Computed values

[HSE06+D3(BJ)] LiH2I (P21/m), +0.75% biaxial strain in the (001) plane: calculated bandgap energy = 5.77 eV
[N12] rhombohedral Ta7Li6 (R-3m, rhombohedral): electronic DOS in a window of about ±0.4 eV centered on the Fermi energy = 0.800 states/eV per atom
[GGA-PBEsol] trigonal NbCr3Al2C2 (P3m1, trigonal): lowest zone-center optical phonon frequency (negative if imaginary) = 96.14 cm⁻¹
[GGA-PBEsol] rhombohedral CsS3I (R3m, rhombohedral): calculated density = 3.252 g/cm^3, mean distance to the closest neighbouring atom = 2.604 angstrom, a = 7.589 angstrom, c-axis lattice parameter = 10.93 angstrom, average distance from the I site to its 3 nearest neighbors = 3.167 angstrom
[HSE06] VRh (P4/mmm), -1% uniaxial strain along [100]: electronic DOS in a window of about ±0.2 eV centered on the Fermi energy = 0.771 states/eV per atom, average vF = 6.055 10⁵ m/s, strain energy = 1.629 meV per atom, uniaxial stress (+ tensile, − compressive) = -4.179 GPa
[PBEsol+DMFT] tetragonal FeNi4In5 (P4/mmm, tetragonal): max. long-lived d moment (PM state) = 1.672 Bohr magnetons, maximum instantaneous local moment of a d shell = 2.195 Bohr magnetons, quasiparticle mass enhancement = 2.675
[optB86b-vdW] rhombohedral Sr2IrNi (R3m, rhombohedral): electronic DOS in a window of about ±0.2 eV centered on the Fermi energy = 1.339 states/eV per atom, average vF = 2.112 10⁵ m/s
[PET-OMAD-S (machine-learned potential)] Ta3V2Al6 (Cmmm) (remark: without LO-TO splitting): maximum zone-center phonon frequency (no LO-TO splitting) = 424 cm⁻¹
[HSE06] tetragonal CsNa2AsSe4 (I-42m, tetragonal): V/N = 32.7 Å³/atom
[r²SCAN] tetragonal SrMnSb2 (P4/nmm, tetragonal): heat of formation = -0.77 eV/atom
[mBJ] tetragonal ordered Ba0.5Sr0.5Cl2 (P4/mmm, tetragonal), (110)-plane biaxial strain: +2.4% (remark: doubtful): effective mass of electrons = 1.02 m_e
[HSE06] tetragonal Ti8Sn (I4/mmm, tetragonal) (remark: doubtful: it includes the strain energy of another functional's geometry): heat of formation = -0.11 eV/atom
[HSE06] trigonal Sr3Y2MoO9 (P-3m1, trigonal): V/N = 14.8 Å³/atom
[evGW@r2SCAN] trigonal Ga4AlBAs6 (P3m1, trigonal): calculated bandgap energy = 0.77 eV
[PET-OMat-S (machine-learned potential)] monoclinic HgPbMg2Te4 (C2/m, monoclinic): heat of formation = -0.47 eV/atom
[MACE-MPA-0 (machine-learned potential)] trigonal Co2AlGa2 (P-3m1, trigonal): V/N = 13.8 Å³/atom
[LDA] CaZrSe3 (Pnma): calculated minimum direct band gap = 0.270 eV
[r²SCAN] monoclinic Mn3Pt5 (P2/m, monoclinic): electronic DOS in a window of about ±0.4 eV centered on the Fermi energy = 0.519 states/eV per atom, maximum site-projected spin moment = 4.144 Bohr magnetons
[r2SCAN+rVV10] tetragonal CuAl8 (I4/mmm, tetragonal), (001)-plane biaxial strain: -1%: V/N = 15.1 Å³/atom
[Tersoff (force field)] rhombohedral ordered Si0.2Ge0.8 (R-3m, rhombohedral), (11-20)-plane biaxial strain: -2%: V/N = 21.4 Å³/atom
[GGA-PBEsol] tetragonal Fe3Ni5 (P4/mmm, tetragonal), at p = 3 GPa: total magnetic moment per atom = 1.31 μB per atom
[PET-OMat-S (machine-learned potential)] Hf2Co2Zn (P4/mbm): bulk modulus B = 125 GPa
[GGA-PBEsol] orthorhombic SnSi2O6 (C222, orthorhombic), (001)-plane biaxial strain: +1.2%: V/N = 16.4 Å³/atom
[MACE-MPA-0 (machine-learned potential)] AgCo2Cu2Al5 (C2/m): lowest zone-center optical phonon frequency (negative if imaginary) = 84.89 cm⁻¹